Calculated properties

Within r2SCAN, niobium monoselenide [P-6m2, no. 187] is found to have a volume of 17.9 A^3/atom.
Bi7Ni2I4 [C2/m, no. 12] was studied in r2SCAN+rVV10, where its enthalpy of formation equals -0.19 eV/atom.
Within anisotropic Eliashberg theory in PBEsol, PdPt4PbGe [P4/mmm] is found to have a superconducting transition temperature from anisotropic Eliashberg theory of 0.0 K.
Within HSE06, RbTlO2 [R-3m, no. 166] is found to have a computed direct gap Eg^dir of 2.20 eV, a theoretical density of 8.02 g/cm^3 and a formation energy ΔEcp relative to the most competing phases of -33 meV/atom.